DFT results

Calculations on IrPd4Pt15 (P4/mmm) with r2SCAN meta-GGA yield an average QTAIM atomic volume of Ir of 14.8 Å3, an average QTAIM atomic volume of Pd of 13.5 Å3 and an average QTAIM atomic volume of Pt of 15.6 Å3.
With r2SCAN meta-GGA, we obtain for YCoPdSi2 (I-4m2) an average QTAIM atomic volume of Y of 14.7 Å3, an average QTAIM atomic volume of Co of 14.0 Å3, an average QTAIM atomic volume of Pd of 19.2 Å3 and an average QTAIM atomic volume of Si of 16.0 Å3.
With r2SCAN meta-GGA, we obtain for Ba4AuO (I41/a) an average QTAIM atomic volume of Ba of 42.1 Å3, an average QTAIM atomic volume of Au of 52.9 Å3 and an average QTAIM atomic volume of O of 19.7 Å3.
With r2SCAN meta-GGA, we obtain for La2Mg16Zn (R3m) an average QTAIM atomic volume of La of 30.5 Å3, an average QTAIM atomic volume of Mg of 14.8 Å3 and an average QTAIM atomic volume of Zn of 36.6 Å3.
With r2SCAN meta-GGA, we obtain for EuNiAl9 (P6_3/mmc) an average QTAIM atomic volume of Eu of 21.0 Å3, an average QTAIM atomic volume of Ni of 30.0 Å3 and an average QTAIM atomic volume of Al of 15.9 Å3.
With r²SCAN+rVV10, we obtain for Ba3Si2As4 (C2/c) an average QTAIM atomic volume of Ba of 29.1 Å3, an average QTAIM atomic volume of Si of 16.0 Å3 and an average QTAIM atomic volume of As of 38.1 Å3.
With r²SCAN+U, we obtain for La2FePtO6 (P-1) an average QTAIM atomic volume of La of 17.9 Å3, an average QTAIM atomic volume of Fe of 8.6 Å3, an average QTAIM atomic volume of Pt of 12.2 Å3 and an average QTAIM atomic volume of O of 11.8 Å3.
With r2SCAN meta-GGA, we obtain for HfTiMoZn (P4mm) an average QTAIM atomic volume of Hf of 15.6 Å3, an average QTAIM atomic volume of Ti of 11.3 Å3, an average QTAIM atomic volume of Mo of 21.6 Å3 and an average QTAIM atomic volume of Zn of 19.3 Å3.
Calculations on Ba6RhN2Br3 (C2/m) with r²SCAN+rVV10 yield an average QTAIM atomic volume of Ba of 28.0 Å3, an average QTAIM atomic volume of Rh of 35.1 Å3, an average QTAIM atomic volume of N of 21.6 Å3 and an average QTAIM atomic volume of Br of 39.4 Å3.
Calculations on LaMnC (P-1) with r2SCAN meta-GGA yield an average QTAIM atomic volume of La of 24.1 Å3, an average QTAIM atomic volume of Mn of 15.9 Å3 and an average QTAIM atomic volume of C of 14.1 Å3.
With r2SCAN meta-GGA, we obtain for Nb3W2Mo (Imma) an average QTAIM atomic volume of Nb of 14.6 Å3, an average QTAIM atomic volume of W of 19.5 Å3 and an average QTAIM atomic volume of Mo of 17.9 Å3.
Calculations on Sr5Ag (C2/m) with r2SCAN meta-GGA yield an average QTAIM atomic volume of Sr of 45.4 Å3 and an average QTAIM atomic volume of Ag of 57.2 Å3.
Calculations on Pd4BiSb (C2/m) with r2SCAN meta-GGA yield an average QTAIM atomic volume of Pd of 17.2 Å3, an average QTAIM atomic volume of Bi of 20.5 Å3 and an average QTAIM atomic volume of Sb of 18.4 Å3.
With r2SCAN meta-GGA, we obtain for BaCaP4O12 (P2_1/c) an average QTAIM atomic volume of Ba of 24.9 Å3, an average QTAIM atomic volume of Ca of 12.2 Å3, an average QTAIM atomic volume of P of 2.9 Å3 and an average QTAIM atomic volume of O of 16.9 Å3.
With r2SCAN meta-GGA, we obtain for YCr6Ge6 (Amm2) an average QTAIM atomic volume of Y of 14.8 Å3, an average QTAIM atomic volume of Cr of 12.2 Å3 and an average QTAIM atomic volume of Ge of 19.6 Å3.
Calculations on La9Sb16Br3 (P6_3/m) with r²SCAN+rVV10 yield an average QTAIM atomic volume of La of 23.0 Å3, an average QTAIM atomic volume of Sb of 34.1 Å3 and an average QTAIM atomic volume of Br of 32.9 Å3.
With r²SCAN+U, we obtain for K5NaCe2(SO4)6 (C2/m) an average QTAIM atomic volume of K of 19.4 Å3, an average QTAIM atomic volume of Na of 8.2 Å3, an average QTAIM atomic volume of Ce of 17.0 Å3, an average QTAIM atomic volume of S of 3.5 Å3 and an average QTAIM atomic volume of O of 15.8 Å3.
With r²SCAN+rVV10, we obtain for Fr4BiBr (C2/c) an average QTAIM atomic volume of Fr of 52.0 Å3, an average QTAIM atomic volume of Bi of 79.1 Å3 and an average QTAIM atomic volume of Br of 41.0 Å3.
Calculations on Pd6BiSb (Pmma) with r2SCAN meta-GGA yield an average QTAIM atomic volume of Pd of 16.2 Å3, an average QTAIM atomic volume of Bi of 18.8 Å3 and an average QTAIM atomic volume of Sb of 17.9 Å3.
Calculations on Ca4Ga2Sn5 (P2/m) with r2SCAN meta-GGA yield an average QTAIM atomic volume of Ca of 15.7 Å3, an average QTAIM atomic volume of Ga of 27.5 Å3 and an average QTAIM atomic volume of Sn of 37.2 Å3.
With r²SCAN+rVV10, we obtain for Ag3Bi3TiSe8 (R-3m) an average QTAIM atomic volume of Ag of 19.4 Å3, an average QTAIM atomic volume of Bi of 23.7 Å3, an average QTAIM atomic volume of Ti of 10.2 Å3 and an average QTAIM atomic volume of Se of 29.4 Å3.
Calculations on BaSr2GeO (P4/mmm) with r²SCAN+rVV10 yield an average QTAIM atomic volume of Ba of 27.3 Å3, an average QTAIM atomic volume of Sr of 20.9 Å3, an average QTAIM atomic volume of Ge of 51.2 Å3 and an average QTAIM atomic volume of O of 15.7 Å3.
Calculations on LaInGe (Cmcm) with r2SCAN meta-GGA yield an average QTAIM atomic volume of La of 23.9 Å3, an average QTAIM atomic volume of In of 25.8 Å3 and an average QTAIM atomic volume of Ge of 27.7 Å3.
With r2SCAN meta-GGA, we obtain for Y3AgIn2 (P4/mmm) an average QTAIM atomic volume of Y of 18.0 Å3, an average QTAIM atomic volume of Ag of 30.1 Å3 and an average QTAIM atomic volume of In of 35.0 Å3.
With r2SCAN meta-GGA, we obtain for Sc5GeS5 (C2/m) an average QTAIM atomic volume of Sc of 10.6 Å3, an average QTAIM atomic volume of Ge of 28.4 Å3 and an average QTAIM atomic volume of S of 27.4 Å3.
Calculations on PdSe (R3m) with r2SCAN meta-GGA yield an average QTAIM atomic volume of Pd of 16.8 Å3 and an average QTAIM atomic volume of Se of 21.7 Å3.
With r²SCAN+rVV10, we obtain for K2AgGeCl5 (Cmc2_1) an average QTAIM atomic volume of K of 21.1 Å3, an average QTAIM atomic volume of Ag of 21.6 Å3, an average QTAIM atomic volume of Ge of 19.3 Å3 and an average QTAIM atomic volume of Cl of 31.5 Å3.
With r2SCAN meta-GGA, we obtain for NiPd3Cu4 (Immm) an average QTAIM atomic volume of Ni of 11.1 Å3, an average QTAIM atomic volume of Pd of 15.3 Å3 and an average QTAIM atomic volume of Cu of 11.3 Å3.
Calculations on Zr2Cr2Ge2C (C2/m) with r2SCAN meta-GGA yield an average QTAIM atomic volume of Zr of 14.2 Å3, an average QTAIM atomic volume of Cr of 11.6 Å3, an average QTAIM atomic volume of Ge of 20.8 Å3 and an average QTAIM atomic volume of C of 13.4 Å3.
Calculations on La2IrSn8 (P4/mmm) with r2SCAN meta-GGA yield an average QTAIM atomic volume of La of 22.5 Å3, an average QTAIM atomic volume of Ir of 24.2 Å3 and an average QTAIM atomic volume of Sn of 26.8 Å3.
Calculations on BaV13O18 (P1) with r²SCAN+U yield an average QTAIM atomic volume of Ba of 23.9 Å3, an average QTAIM atomic volume of V of 8.3 Å3 and an average QTAIM atomic volume of O of 11.9 Å3.
Calculations on CoGe2 (Cmce) with r2SCAN meta-GGA yield an average QTAIM atomic volume of Co of 11.8 Å3 and an average QTAIM atomic volume of Ge of 15.3 Å3.